Calculated properties

Crystal & Symmetry & Theory & Result \\
\hline
BaSc4Zn5 & P4/mmm & DFT-r2SCAN & nearest-neighbour bond length d(Sc–Zn) 2.82 Å; distance between nearest barium atoms 3.42 Å \\
Cu3In3Ta2S8 & C2 & DFT-r2SCAN & nearest-neighbour bond length d(Ta–S) 2.28 Å; nearest-neighbour bond length d(Cu–S) 2.32 Å; nearest-neighbour bond length d(In–S) 2.98 Å \\
VNi6Zn3 & P21/m, no. 11 & DFT-r2SCAN & nearest-neighbour bond length d(V–Ni) 2.39 Å; distance between nearest nickel atoms 2.42 Å; nearest-neighbour bond length d(Ni–Zn) 2.44 Å \\
C15H21BrO & P21, no. 4 & r2SCAN+rVV10 & nearest-neighbour bond length d(C–H) 1.09 Å; nearest-neighbour bond length d(C–O) 1.22 Å; distance between nearest carbon atoms 1.50 Å; nearest-neighbour bond length d(C–Br) 2.01 Å \\
Sc2ZnB6 & Pbam, no. 55 & DFT-r2SCAN & distance between nearest boron atoms 1.69 Å; nearest-neighbour bond length d(Zn–B) 2.28 Å; nearest-neighbour bond length d(Sc–B) 2.47 Å \\
AgSb4Te7 & P-3m1, no. 164 & r2SCAN+rVV10 & nearest-neighbour bond length d(Ag–Te) 2.94 Å; nearest-neighbour bond length d(Sb–Te) 2.99 Å \\
K2Cr2GeSe6 & C2/m, no. 12 & r2SCAN+rVV10 & nearest-neighbour bond length d(Cr–Se) 2.53 Å; nearest-neighbour bond length d(Ge–Se) 2.56 Å; nearest-neighbour bond length d(K–Se) 3.24 Å \\
Ba8CaMg2 & Immm & DFT-r2SCAN & distance between nearest barium atoms 3.84 Å; nearest-neighbour bond length d(Ba–Mg) 3.89 Å; nearest-neighbour bond length d(Ba–Ca) 3.91 Å \\
C5H6N2O5 & P-1, no. 2 & r2SCAN+rVV10 & nearest-neighbour bond length d(H–O) 0.97 Å; nearest-neighbour bond length d(H–N) 1.03 Å; nearest-neighbour bond length d(C–H) 1.08 Å; nearest-neighbour bond length d(C–O) 1.22 Å; distance between nearest carbon atoms 1.36 Å \\
Ti3Ir2Au3 & P-62m, no. 189 & DFT-r2SCAN & nearest-neighbour bond length d(Ti–Ir) 2.61 Å; nearest-neighbour bond length d(Ir–Au) 2.83 Å \\
Sr2AuZn3Sn4 & P-4m2 & DFT-r2SCAN & nearest-neighbour bond length d(Zn–Sn) 2.61 Å; nearest-neighbour bond length d(Au–Sn) 2.77 Å; nearest-neighbour bond length d(Sr–Sn) 3.52 Å \\
Zr5Al & P4/mmm & DFT-r2SCAN & nearest-neighbour bond length d(Zr–Al) 2.99 Å; distance between nearest zirconium atoms 3.17 Å \\
MgFeIr2 & P4/mmm, no. 123 & DFT-r2SCAN & nearest-neighbour bond length d(Fe–Ir) 2.58 Å; nearest-neighbour bond length d(Mg–Ir) 2.69 Å \\
SrPb2NpO8 & Cmmm & DFT-r2SCAN & nearest-neighbour bond length d(Np–O) 1.98 Å; nearest-neighbour bond length d(Pb–O) 2.17 Å; nearest-neighbour bond length d(Sr–O) 2.39 Å \\
AlC3NS2Cl5 & P-1 & r2SCAN+rVV10 & nearest-neighbour bond length d(C–N) 1.34 Å; distance between nearest carbon atoms 1.39 Å; nearest-neighbour bond length d(N–S) 1.56 Å; nearest-neighbour bond length d(C–Cl) 1.69 Å; nearest-neighbour bond length d(C–S) 1.71 Å; nearest-neighbour bond length d(Al–Cl) 2.14 Å \\
Ba3LuYS6 & R-3c, no. 167 & r2SCAN+rVV10 & nearest-neighbour bond length d(Lu–S) 2.65 Å; nearest-neighbour bond length d(Y–S) 2.78 Å; nearest-neighbour bond length d(Ba–S) 3.14 Å \\